Compound  Symmetry  System  Method  Remark  Result
an O vacancy with added F near the interface of amorphous La2O3 on amorphous SiO2  -  0.3 Å into the amorphous SiO2 from interface 1  HSE06 hybrid DFT  one site in one model; includes a wider rearrangement of the stack; its depth differs with its charge; not checked against measurements  binding energy (positive if bound) relative to a free F atom (Fermi level at the CBM of amorphous La2O3) 6.43 eV
zinc-blende GaP  F-43m  Hf on Ga's site, charge -1, spin 1, about C3v symmetry, nucleus: P with 3 Ga at 2.34 Å and 1 Hf at 2.48 Å, 2.48 Å from the atom with the most spin, mean of 3 alike  r2SCAN on HSE06 geometries  the isotropic part lacks core polarization  isotropic ³¹P hyperfine coupling a -42.7 MHz; axial ³¹P hyperfine coupling b (A∥ = a + 2b) -0.78 MHz